DFT results

Compound	Symmetry	Case	Method	Remark	Net spin on the atom (in its Voronoi cell) [electrons]
4H-silicon carbide	-	fluorine in an interstitial position next to vanadium substituting for silicon, 4H polytype, charge +1, spin 1/2, on the quasi-cubic site of Si, about C1 symmetry, nucleus: C with 3 Si at 1.87 to 1.88 Å and 1 V at 1.91 Å, 1.91 Å from the atom with the most spin	r²SCAN on HSE06 geometries	-	-0.039
monoclinic HfO2	P21/c	F on O's site next to Nb on Hf's site, charge +1, spin 1/2, on the O site with 3 Hf at a mean 2.08 Å, about C1 symmetry, nucleus: Hf with 7 O at 2.04 to 2.28 Å, 3.47 Å from the atom with the most spin	r²SCAN on HSE06 geometries	-	0.004
diamond cubic silicon	No. 227	substitutional selenium next to substitutional boron, charge 0, spin 1/2, about Cs symmetry, nucleus: Si with 3 Si at 2.34 to 2.35 Å and 1 Se at 2.51 Å, 4.02 Å from the atom with the most spin	r²SCAN on HSE06 geometries	probably depends on the cell's size	0.098
HfZrO4	Pc	La on Zr's site next to W on Hf's site, polar orthorhombic phase, Hf and Zr in alternate (001) planes, charge -1, spin 1, about C1 symmetry, nucleus: Hf with 7 O at 2.05 to 2.24 Å, 3.5 Å from the atom with the most spin	PBEsol on HSE06 geometries	-	0.006